| Formula | Space group | Case | Theory | Remark | Result |
|---|---|---|---|---|---|
| atomic F adsorbed on Ir(111) | - | - | detailed balance with unit sticking on rev-vdW-DF2 | this method missed its lab check on binding energies | log10 of the desorption rate constant in s⁻¹ (200 °C) -23.9; log10 of the desorption rate constant in s⁻¹ (300 °C) -17.3; log10 of the desorption rate constant in s⁻¹ (400 °C) -12.6 |
| 3C polytype of SiC (F-43m) in which indium substitutes for 0.926% of the carbon atoms (4.5×10²⁰ dopants per cm³) | - | periodically doped with neutral impurities, r2SCAN cell parameters from before doping, excluding SOC | TASK on r2SCAN geometries | not checked against measurements | share of the conduction band edge on In 1.4 %; spin splitting of the conduction band edge (minority minus majority) 0.008 eV |
| vacancy-compensated La-doped Pca2₁ Hf₀.₇₅Zr₀.₂₅O₂, La on 6.25% of cation sites and vacancies on 1.56% of O sites | - | zero stress, single Hf₂₃Zr₇La₂O₆₃ SQS, single domain, axis 1 ∥ long axis, axis 3 ∥ P (fluorite reference) | hybrid DFT (HSE06) | not checked against measurements | piezoelectric constant e33 -1.34 C/m²; piezoelectric constant e31 -1.89 C/m²; piezoelectric constant e32 -1.54 C/m²; piezoelectric constant e15 -0.40 C/m²; piezoelectric constant e24 0.50 C/m² |
| aqueous-phase scission of the silicon–oxygen bond in SiF₃-OSi(OH)F₂ (a molecular model for SiO₂) by H₃PO₄ | - | associative pathway, 3 additional explicit waters, etchant concentration 1 mol/L | ωB97M-V/SMD//B3LYP-D4 | this method missed its lab check; the vibrations don't confirm a saddle | electronic energy of the first transition state relative to the separated reactants (Si-O forms and H transfer) -44.5 kJ/mol |
| gaseous Cl2O | - | name: dichlorine monoxide | ωB97M-V without VV10//ωB97X-D3(BJ) | - | dipole moment 0.58 D |
| gas-phase dissociative ionization e⁻ + GeCl3(SMe) → GeCl3 + SMe⁺ + 2 e⁻ | - | - | ωB97M-V//ωB97X-D3(BJ) | not checked against measurements | thermochemical threshold energy at 0 K 12.22 eV |
| amorphous oxide with a metal composition of In:Ga:Zn = 1:3:2 | - | Ga atom (with a share of the trapped electrons; neighbours O at 1.89, 1.92 and 1.94 Å; nearest metal Zn at 2.38 Å; 3.25 Å from the defect) at interstitial H (charge -1; as a hydroxyl; nearest metals Zn at 2.4 Å, Zn at 2.5 Å, Ga at 2.5 Å, Zn at 2.8 Å and In at 3.1 Å) | LAK ΔSCF on r2SCAN geometries | not checked against measurements; a learned potential made the glass; metals trap two of the electrons, and in HSE06 such forms are almost never as stable as charge +1; includes a lasting rearrangement of the glass; without the cell's charged background, about 0.2 eV higher per unit of positive charge | core-level Ga 2p binding-energy shift (relative to its element's mean in the defect-free film) -0.85 eV |
| Hf1 Mo2 | P6₃/mmc | geometry optimized at the r²SCAN level | LAK | - | mean Fermi velocity 5.17 ×10⁵ m/s |
| amorphous In2O3 | - | H on metal at interstitial H (charge -1) | HSE06 on r2SCAN geometries | such values missed their lab check, which had only other elements; a learned potential made the glass; some sites include a lasting rearrangement of the glass; most sites probably have a lower form | size of the quadrupole coupling C_Q of ²H (mean over 16 sites) 0.054 MHz; size of the quadrupole coupling C_Q of ²H (lowest of 16 sites) 0.026 MHz; size of the quadrupole coupling C_Q of ²H (highest of 16 sites) 0.086 MHz; scatter (1σ) of the size of the quadrupole coupling C_Q of ²H (over 16 sites) 0.018 MHz |
| TiN(111) with a mixed O/OH termination (O:OH = 2:1) filling all sites of the next N layer | - | surface N atom (bonded to 6 Ti; 2.3 Å below the surface's top heavy atom; one of 12 alike) | r2SCAN on r2SCAN+rVV10 geometries | an idealized termination | Bader charge of N (ground state) -1.80 e; Bader charge of N (with the core hole, counting its charge) -1.51 e |
| SiH₃O⁻ formation from SiCl₃(OSiH₃) by gas-phase DEA with loss of neutral SiCl₃ | - | - | ωB97M-V//ωB97X-D3(BJ) | not checked against measurements | thermochemical threshold energy at 0 K 2.63 eV |
| tetragonal (P4mm) BaTiO₃(001) sandwiched between short-circuited Rh(001) electrodes | - | 16 cation planes thick, ending in TiO2 below and BaO above, fcc Rh strained to fit the film, abrupt single-domain model, polarized toward the top interface | r2SCAN+rVV10 | not checked against measurements | out-of-plane zero-field polarization of the structure in the film's middle 36.9 μC/cm²; electric displacement field in the film's middle 37.4 μC/cm²; out-of-plane strain in the film's middle (relative to the bulk at the same in-plane lattice) 0.2 %; mean out-of-plane polar cation-anion offset in the bulk 0.14 Å |
| PH₃(a) → PH₂(a) + H(a) on the Ru(0001) facet | - | - | optB88-vdW//rev-vdW-DF2 | not checked against measurements | reaction energy (each species adsorbed separately) -0.98 eV |
| ordered Hf₀.₅Zr₀.₅O₂ | Pc | iron dopant on a hafnium site (Fe_Hf), polar orthorhombic phase, Hf and Zr in alternate (001) planes, charge +2, spin 2, about C1 symmetry, nucleus: Zr with 7 O at 2.01 to 2.35 Å, 3.28 Å from the atom with the most spin | DD-PBE0 on HSE06 geometries | not checked against measurements; a lower, rearranged state exists; the ground state is unsure | quadrupole coupling eQVzz/h of ⁹¹Zr 32.8 MHz |
| Si2N2O | Cmc21 | interstitial Sn, in the lowest form on its migration path | DFT (r2SCAN) | not checked against measurements | relaxation volume (charge +2, Fermi level at the valence band top) 6.7 Å³; relaxation volume (charge +2, Fermi level at the conduction band bottom) 28.0 Å³ |
| (110)-oriented germanium with hydrogen surface termination outside the reaction site | - | band of the rock of SiH2 bonded to Ge and Si (mixed with the rock of SiH3 bonded to Si; one mode per cell) at the reacting site after the step Si2H6(g) → Si2H5* + H* (at two bonded surface atoms (bare Ge and bare Ge)), simulation cell of 1.4 nm² | r2SCAN+rVV10 | the product may have lower forms; less sure, as it couples to atoms that were held | harmonic wavenumber 323 cm-1; harmonic wavenumber with D in place of H 240 cm-1 |
| clean surface of InGaZnO₄ in the amorphous phase | - | Si atom (in Cl3Si; bonded to 3 Cl, and to O of the surface) of reacted SiCl4 (split into Cl3Si (on O and Zn) and Cl (on Ga)), at a coverage of 0.86/nm² | HSE06 ΔSCF on r2SCAN+rVV10 geometries | its lab check passed, but had no case like this; one small patch, and a learned potential made the glass; other products may be lower | core-level Si 2p3/2 binding energy (from the vacuum level of the adsorbate-free surface, calibrated to one measured line) 109.31 eV |
| gaseous [MgF2]2 | - | name: magnesium difluoride dimer | ωB97M-V//ωB97X-D3(BJ) | - | change in the cation's energy on relaxing from the neutral's geometry -1.15 eV; change in the anion's energy on relaxing from the neutral's geometry (the anion is rearranged) -0.78 eV |
| solid Rh(C5H4NO2)(CO)2 (C5H4NO2 has SMILES O=c1ccccn1[O-]) | - | molecular crystal, space group P21/c, 4 formula units per primitive cell | PBE0-D4//rev-vdW-DF2 | the same calculation in rev-vdW-DF2 missed its lab check on differences between like compounds | static sublimation energy (no vibrations) 103.4 kJ/mol; sublimation enthalpy at 298 K (estimated as the static energy minus 2RT) 98.4 kJ/mol; D4 dispersion part of the static sublimation energy 103.6 kJ/mol |
| ZB GaAs | - | gold at an interstitial site (Auᵢ) | r2SCAN with HSE06 band edges | a lower state may be missing | highest stable charge 1 e; lowest stable charge -1 e |
| isolated neutral Be–Cl atom pair | - | spin-polarized (unrestricted), lowest state found | scalar-relativistic r2SCAN | - | net number of unpaired spins (0.07 Å apart) 3; net number of unpaired spins (0.1 Å apart) 3; net number of unpaired spins (0.125 Å apart) 1; net number of unpaired spins (0.15 Å apart) 1; net number of unpaired spins (0.2 Å apart) 1; net number of unpaired spins (0.25 Å apart) 1 |
| gaseous AuMe(PF3)⁻ | - | doublet, anion of: methyl(trifluorophosphine)gold | ωB97X-D3(BJ) | - | zero-point energy 1.180 eV |
| NbCl₂* → NbCl* + Cl* on the Si-terminated NbSi₂(101̄2) surface | - | - | harmonic transition-state theory on r2SCAN+rVV10//rev-vdW-DF2 | the same calculation in rev-vdW-DF2 missed its lab check on barriers; the saddle has no imaginary mode on a rigid slab | log10 of the backward rate constant in s⁻¹ (300 °C, per site at unit coverages) 8.1 |
| CH3NCH2 adsorbed on Si-terminated ZrSi2(021) (axes c < a < b) | - | - | RPBE//rev-vdW-DF2 | the same calculation in rev-vdW-DF2 missed its lab check | adsorption energy (negative if bound) -0.82 eV; formation energy (against CH4(g), NH3(g) and H2(g)) 2.50 eV |
| aqueous-phase scission of the germanium–oxygen bond in GeCl₃-OGeH₃ (a molecular model for GeO₂) by HCl | - | extra explicit H2O: 3, etchant: 1 mol/L, preassociated, mechanism: associative | PBE0-D3(BJ)/SMD//B3LYP-D4 | this method missed its lab check | Gibbs energy of the reactant complex relative to the separated reactants (25 °C) 26.2 kJ/mol; Gibbs energy of the first transition state relative to the separated reactants (Ge-Cl forms, 25 °C) 45.2 kJ/mol; Gibbs energy of the first intermediate relative to the separated reactants (adduct, 25 °C) 36.7 kJ/mol; Gibbs energy of the second transition state relative to the separated reactants (H transfer, 25 °C) 43.1 kJ/mol; Gibbs energy of the second intermediate relative to the separated reactants (adduct, 25 °C) 45.4 kJ/mol; Gibbs energy of the third transition state relative to the separated reactants (Ge-O breaks, 25 °C) 59.1 kJ/mol |
| interstitial N atom at the coincidence interface formed by the Al₃Sc(111) and Ru(0001) surfaces | - | 0.87 nm² of interface per solute atom, supercell with 3:13 surface cells, rotation angle 16.1°, in-plane strains in Ru of 2.7% and 2.7% | DFT (PBEsol) | the same calculation in r2SCAN missed its lab check; an idealized interface, with no sites tried inside the Ru; the conductor would break within itself first | Rice-Wang change in the work of separation per solute atom (negative if embrittling) (solute on the Al3Sc fracture surface) -0.04 eV |
| clean TiSi₂(001) with the C54 structure | - | inhibitor layer of trimethoxy(propyl)silane (bound by Si(nPr)(OMe)3 → SiC5H13O2* + CH3O*), supercell area of 1.57 nm² | rev-vdW-DF2//r2SCAN+rVV10 | r2SCAN+rVV10 missed its lab check on layers' densities and losses; sensitive to the site; the slab has a lower form | reaction energy per added molecule (from 0 to 0.6 per nm²) -2.63 eV; reaction energy per added molecule (from 0.6 to 1.3 per nm²) -2.65 eV; reaction energy per added molecule (from 1.3 to 1.9 per nm²) -1.24 eV |
| H-covered GaP(001)-2×2 | - | reaction H* → H(g) (desorption of a radical) at a surface P atom, one H on each dimer, 1.18 nm² cell | rev-vdW-DF2//r2SCAN+rVV10 | not checked against measurements | desorption energy 3.45 eV |
| amorphous oxide with a metal composition of In:Ga:Zn = 4:2:3 | - | In atom (bonded to 5 O at 2.09 to 2.56 Å), undefected host, quenched structure no. 2 | DFT (r2SCAN) | such values missed their lab check, which had only other elements; a learned potential made the glass; the sign means little, as η is near 1 | quadrupole coupling C_Q of ¹¹⁵In 153 MHz; field-gradient asymmetry η 0.98 |
| gas-phase reaction Ru(cyclo[CHCHCHCHN])(EtCp) + SiH(NH2)3 → RuH(cyclo[CHCHCHCHN]) + Si(NH2)3(cyclo[C(CH2CH3)CHCHCHCH]) | - | second reactant: a molecular model of a hydride on nitride; surface modeled: silicon nitride | PBE0-D3(BJ)//ωB97X-D3(BJ) | not checked against measurements | reaction enthalpy at 298 K 346.7 kJ/mol |
| Hf1 O2 | Pca2₁ | arsenic at an interstitial site (Asᵢ) | DFT (r2SCAN) | the guest may have taken a host atom's site | distance from the As atom to its nearest neighbour, Hf (charge -3) 2.47 Å |
| Li/1H-MoS₂ monolayer with one upper-face S monovacancy (one Li atom, no substrate) | - | activated state for permeation through the membrane | r2SCAN+rVV10 | - | deformation energy of the sheet 2.75 eV |